Relaxed structures from a DFT study of Ge on Si's site next to interstitial Cu in SiO2 (P3221)

They can include metastable forms and reference structures, such as a clean host or a free molecule. Learned potentials proposed many of the starting structures, and made any amorphous part.

A periodic cell (CuGeO96Si47, charge +2, net moment 1 μB), relaxed in HSEsol:
145
Lattice="-12.3311 4.2716 0 -2.4662 -12.8149 0 7.3987 4.2716 10.8366" pbc="T T T"
Si -6.092 -10.551 0.031
Si -8.484 -6.26 0.005
Si -11.026 -2.023 0.01
Si -8.535 2.173 0.012
O -7.04 -5.984 0.644
O -2.17 -6.039 0.625
O -11.84 -5.858 0.645
O -4.657 -1.821 0.626
O -12.096 2.427 0.612
O -4.652 -10.273 0.725
O -9.601 -1.744 0.687
O -7.12 2.43 0.694
Cu 0.277 0.023 0.869
O -2.219 -2.622 1.089
O -12.055 -2.531 1.14
O -7.131 -2.526 1.104
O -2.186 -10.957 1.246
O -4.612 -6.766 1.169
O -9.468 -6.748 1.192
O -9.599 1.703 1.152
O -4.633 1.788 1.18
Si -10.9 -6.465 1.831
Si -6.062 -6.505 1.814
Si -1.166 -6.526 1.783
Si -8.554 -2.265 1.796
Si -3.652 -2.29 1.779
Si -11.014 1.953 1.806
Si -6.078 2.007 1.848
Si -3.694 -10.672 1.923
O -6.612 -7.881 2.433
O -1.702 -7.896 2.447
O -11.556 -7.834 2.365
O -9.07 -3.628 2.469
O -4.152 -3.605 2.526
O -6.547 0.634 2.526
O -1.516 0.639 2.461
O 0.76 -3.548 2.603
O 1.274 -0.878 2.606
O -3.453 -1.088 2.826
O -1.065 -5.396 2.926
O -8.433 -1.145 2.939
O -6.017 3.176 2.948
O -10.868 -5.421 3.039
O -5.977 -5.409 2.99
O -3.573 -9.594 3.066
Si -10.037 4.363 3.503
Si -7.535 -8.51 3.591
Si -7.523 -0.021 3.623
Si -2.552 -0.012 3.58
Si -2.585 -8.459 3.671
Si -5.089 -4.256 3.663
Si -0.193 -4.296 3.692
Si -9.952 -4.249 3.66
O -8.503 1.095 4.234
O -3.441 1.185 4.152
O 1.399 1.212 4.201
O -8.454 -7.379 4.266
O -3.502 -7.325 4.314
O -1.16 -3.203 4.347
O -10.916 -3.143 4.308
O -6.044 -3.136 4.305
O -9.229 3.533 4.585
O -4.121 3.649 4.716
O -1.636 -9.126 4.778
O -9.004 -4.867 4.801
O -4.154 -4.852 4.83
O 0.764 -4.936 4.801
O -1.697 -0.69 4.75
O -6.635 -0.643 4.807
Si -8.624 2.244 5.344
Si -3.64 2.257 5.349
Si -8.538 -6.27 5.429
Si 1.304 2.291 5.414
Si 1.298 -6.302 5.462
Si -3.608 -6.214 5.473
Si -1.226 -2.052 5.475
Si -6.124 -2.016 5.455
O -7.192 2.601 5.98
O -7.099 -6.063 6.114
O -2.159 -5.969 6.117
O -9.593 -1.775 6.125
O -4.676 -1.766 6.106
O 0.23 -1.799 6.093
O -2.247 2.481 6.104
O 2.731 2.493 6.117
O -4.748 1.7 6.375
O 2.711 -2.494 6.511
O 0.238 1.755 6.485
O -7.119 6.055 6.549
O 0.282 -6.79 6.607
O -4.61 -6.724 6.626
O -7.118 -2.496 6.628
O -2.245 -2.502 6.637
Si -6.158 2.017 7.071
Si -6.078 -6.558 7.244
Si 1.285 -2.27 7.216
Si -1.182 1.986 7.202
Si 3.779 1.998 7.236
Si -1.161 -6.517 7.256
Si -8.573 -2.264 7.259
Si -3.687 -2.218 7.282
O -6.767 0.667 7.701
O -1.705 -7.893 7.874
O 3.283 -7.918 7.934
O 0.801 -3.651 7.878
O -1.667 0.603 7.86
O 3.278 0.617 7.878
O -4.087 4.861 7.875
O -4.284 -3.524 8.023
O -5.959 3.071 8.271
O -6.038 -5.456 8.438
O -1.064 -5.413 8.424
O 3.838 -5.432 8.437
O -3.584 -1.093 8.422
O 1.404 -1.15 8.36
O -1.057 3.1 8.354
O 3.908 3.095 8.422
Si -7.605 0.077 8.93
Si -0.114 -4.276 9.043
Si -2.582 0.006 9.039
Si 2.324 -0.011 9.016
Si -5.049 4.184 8.963
Si -0.138 4.234 9.014
Si 2.349 -8.567 9.058
Si -5.094 -4.357 9.105
O 1.377 1.125 9.637
O -6.032 5.315 9.586
O -1.022 -3.14 9.721
O 3.822 -3.099 9.659
O -3.499 1.152 9.686
O -1.094 5.334 9.703
O 1.46 -7.457 9.784
O -6.123 -3.402 10.016
O -6.529 -0.453 10.039
O -4.128 -4.989 10.212
O 0.837 -4.927 10.167
O -1.649 -0.643 10.175
O 3.246 -0.615 10.192
O -4.184 3.613 10.191
O 0.81 3.618 10.155
O 5.8 3.585 10.209
Si 6.141 2.097 10.748
Si 3.765 -1.991 10.833
Ge -5.975 -1.828 10.821
Si 1.29 2.229 10.8

A periodic cell (CuGeO96Si47, charge +1), relaxed in HSEsol:
145
Lattice="-12.3311 4.2716 0 -2.4662 -12.8149 0 7.3987 4.2716 10.8366" pbc="T T T"
Si -8.532 -6.298 0.015
Si -3.659 -6.243 -0.001
Si -11.035 -2.049 0.011
O -2.2 -6.034 0.644
O -4.678 -1.782 0.641
O -4.67 -10.257 0.674
O -7.092 -6.029 0.668
O -11.873 -5.851 0.675
O -9.603 -1.791 0.682
Cu 0.244 0.005 0.71
O -12.122 2.37 0.671
O -7.147 2.488 0.676
O -2.256 -2.629 1.12
O -12.073 -2.515 1.147
O -7.132 -2.517 1.127
O -9.614 1.725 1.103
O -4.666 1.803 1.142
O -2.199 -10.956 1.163
O -9.526 -6.807 1.183
O -4.643 -6.764 1.16
Si -3.683 -10.7 1.844
Si -10.955 -6.507 1.84
Si -6.089 -6.529 1.823
Si -1.187 -6.529 1.793
Si -8.563 -2.27 1.811
Si -3.682 -2.281 1.795
Si -11.018 1.919 1.824
Si -6.108 2.024 1.815
O -11.626 -7.866 2.38
O -1.699 -7.907 2.449
O -1.63 0.681 2.444
O -6.603 -7.912 2.457
O -9.063 -3.64 2.485
O -4.211 -3.608 2.508
O -11.522 0.576 2.503
O -6.591 0.646 2.481
O -8.457 -1.135 2.945
O -3.494 -1.111 2.878
O 1.362 -1.128 2.873
O -6.024 3.161 2.948
O -3.579 -9.613 2.996
O -10.857 -5.458 3.047
O -6.013 -5.426 2.992
O -1.092 -5.418 2.955
Si -7.539 -8.539 3.607
Si -2.601 -8.505 3.64
Si -0.15 -4.32 3.647
Si -7.531 -0.008 3.612
Si -2.58 0.002 3.576
Si -10.036 4.281 3.559
Si -9.951 -4.278 3.662
Si -5.114 -4.276 3.658
O -3.505 1.139 4.213
O 1.358 1.119 4.239
O -8.454 -7.4 4.272
O -3.518 -7.375 4.299
O -10.902 -3.164 4.316
O -6.06 -3.166 4.329
O -1.057 -3.158 4.277
O -8.482 1.117 4.256
O -1.662 -9.189 4.747
O -1.65 -0.653 4.706
O -9.094 3.621 4.67
O -4.144 3.618 4.746
O 0.778 -4.955 4.789
O -9.001 -4.888 4.805
O -4.153 -4.891 4.794
O -6.61 -0.647 4.765
Si -8.535 -6.29 5.434
Si -3.615 -6.253 5.447
Si -6.113 -2.012 5.448
Si -1.149 -2.011 5.405
Si -3.637 2.236 5.384
Si 1.288 2.239 5.403
Si -8.571 2.273 5.371
Si 1.311 -6.313 5.46
O -7.122 2.573 5.997
O -7.095 -6.072 6.106
O -2.163 -6.011 6.083
O -9.591 -1.775 6.146
O -4.654 -1.778 6.081
O 0.291 -1.751 6.061
O -2.218 2.474 6.091
O 2.735 2.455 6.064
O 2.754 -2.461 6.537
O -4.692 1.696 6.471
O 0.255 1.761 6.536
O -4.617 -6.756 6.602
O 0.285 -6.803 6.595
O -7.113 -2.457 6.628
O -2.176 -2.47 6.552
O -7.114 6.041 6.557
Si -6.122 2.008 7.122
Si -6.069 -6.537 7.246
Si -1.161 -6.525 7.233
Si -3.618 -2.248 7.216
Si 1.311 -2.235 7.21
Si -1.177 2.001 7.224
Si 3.769 2.001 7.209
Si -8.56 -2.248 7.284
O -6.744 0.662 7.74
O -1.687 -7.895 7.88
O -4.106 -3.631 7.884
O 0.794 -3.611 7.86
O -1.67 0.63 7.9
O 3.276 0.638 7.897
O -4.101 4.905 7.911
O 3.299 -7.904 7.952
O -5.956 3.081 8.305
O 3.859 3.145 8.345
O -5.997 -5.395 8.387
O -1.069 -5.391 8.37
O -3.543 -1.14 8.382
O 1.401 -1.121 8.365
O -1.079 3.14 8.356
O 3.848 -5.41 8.456
Si 2.331 -8.577 9.04
Si -5.042 -4.268 9.014
Si -0.124 -4.262 9.009
Si -2.595 -0.019 9.044
Si 2.314 0.02 9.03
Si -7.608 0.104 8.969
Si -5.046 4.198 8.995
Si -0.155 4.274 9.017
O 3.791 -3.045 9.63
O 1.365 1.161 9.645
O -6.011 -3.13 9.664
O -1.046 -3.149 9.705
O -3.538 1.098 9.705
O -6.046 5.279 9.652
O -1.087 5.418 9.659
O 1.433 -7.464 9.758
O 0.822 -4.928 10.126
O -6.575 -0.358 10.133
O -4.165 -4.905 10.204
O -1.673 -0.667 10.191
O 3.217 -0.583 10.221
O 5.725 3.516 10.172
O -4.143 3.592 10.175
O 0.76 3.644 10.181
Si 1.293 -6.279 10.835
Ge -5.99 -1.807 10.784
Si 6.139 2.089 10.801
Si 1.272 2.26 10.816
Si -1.171 6.518 10.822
